[sX-LDA] tetragonal ordered In0.25Ga0.5Al0.25Sb (space group I-42m, #121) (remark: doubtful): me* = 0.05 m_e
[TASK] cubic Ag3VSe4 (space group P-43m, #215) (remark: doubtful): me* = 4.34 m_e
[HISS] monoclinic Rb2CuAgZn2Se4 (space group C2/m, #12): me* = 0.27 m_e
[PBEsol] tetragonal LiCu2VSe4 (space group P-42m, #111) (remark: doubtful): me* = 2.40 m_e
[r2SCAN+rVV10] tetragonal Pb3Sn2SeTe4 (space group I4mm, #107) (remark: doubtful: the gap is so narrow that the bands may be inverted): me* = 0.23 m_e
[r2SCAN] trigonal CsTlZrF6 (space group P312, #149): me* = 1.34 m_e
[r2SCAN+D3(BJ)] monoclinic CdPSeTe2 (space group C2/m, #12): me* = 0.36 m_e
[r2SCAN] monoclinic LuNbS3O (space group C2, #5): me* = 1.20 m_e
[TM] TiSnS2Te2 (space group C2) (remark: doubtful): me* = 1.25 m_e
[LDA] orthorhombic LaScInN3 (space group Imm2, #44) (remark: doubtful: the gap is so narrow that the bands may be inverted): me* = 0.22 m_e
[r2SCAN] monoclinic Ba3Sr3Te2Se4 (space group C2, #5) (remark: doubtful): me* = 0.40 m_e
[PBEsol] orthorhombic Ga5N2P2As (space group Imm2, #44): me* = 0.07 m_e
[PBEsol] monoclinic Cu2CdSiSTe2Se (space group Cm, #8) (remark: doubtful: the gap is so narrow that the bands may be inverted): me* = 0.08 m_e
[r2SCAN+D3(BJ)] monoclinic BiPS2I2 (space group Pm, #6): me* = 0.36 m_e
[PBEsol] tetragonal ordered AlP0.5As0.25Sb0.25 (space group P-4m2, #115): me* = 0.27 m_e
[r2SCAN] orthorhombic ordered Cs0.5Rb0.5S (space group Imm2, #44): me* = 0.69 m_e
[TASK] rhombohedral PbB2ZrO6 (space group R-3, #148) (remark: doubtful): me* = 1.62 m_e
[PBEsol] monoclinic Cs4AuHCl2 (space group P2/m, #10): me* = 0.49 m_e
[PBEsol] Cd2Mg2SeTe3 (space group Pmm2): me* = 0.12 m_e
[MGGAC] Be2SnZn2S5 (space group Imm2): me* = 0.39 m_e
[r2SCAN] tetragonal MgSc2SiO6 (space group I4/m, #87): me* = 1.22 m_e
[r2SCAN+SOC] trigonal CsZnBiF6 (space group P312, #149): me* = 1.84 m_e
[r2SCAN+D3(BJ)-ATM] monoclinic ordered ZnSi0.5Ge0.5N2 (space group Pc, #7): me* = 0.27 m_e
[MGGAC] monoclinic ordered In0.5Ga0.5S0.25Te0.25Se0.5 (space group Pm, #6): me* = 0.31 m_e